[r2SCAN+rVV10] Cs6Po2Se [Immm, orthorhombic]: average electron effective mass = 0.32 m0
[r²SCAN] Ba2BiScO5 [Cmc2_1, orthorhombic]: average electron effective mass = 1.00 m0
[r²SCAN] cuprosklodowskite (CuU2Si2O10(OH)2·6H2O): average electron effective mass = 29.00 m0
[r2SCAN+rVV10] C18H12N4 [P-1]: average electron effective mass = 2.10 m0
[r²SCAN] Bi2ScO4Cl [P4/mmm, tetragonal]: average electron effective mass = 0.29 m0
[r²SCAN] Cu7P12S9Br7 [P63mc]: average electron effective mass = 2.30 m0
[r2SCAN+U] MnAs3O9 [C222_1, orthorhombic]: average electron effective mass = 1.10 m0
[r²SCAN] K3PH6 [Cmc2_1, orthorhombic]: average electron effective mass = 1.10 m0
[r2SCAN+rVV10] U2S3I2 [C2/m, monoclinic]: average electron effective mass = 4.40 m0
[r2SCAN+rVV10] C6H6AgNO3S [P2_1/c, monoclinic]: average electron effective mass = 2.00 m0
[r2SCAN+U] LiMnAlF6 [P-31c, trigonal]: average electron effective mass = 0.62 m0
[r2SCAN+rVV10] C14H15N5O6 [Pc, monoclinic]: average electron effective mass = 4.00 m0
[r2SCAN+U] Co2As2O7 (cobalt pyroarsenate) [Cm, monoclinic]: average electron effective mass = 0.40 m0
[r²SCAN] Sr3CaIrO6 [R-3c, rhombohedral]: average electron effective mass = 4.60 m0
[r2SCAN+rVV10] GeI2 (germanium diiodide) [R-3m, rhombohedral]: average electron effective mass = 0.35 m0
[r2SCAN+U+rVV10] NaTi2I6 [C2, monoclinic]: average electron effective mass = 3.40 m0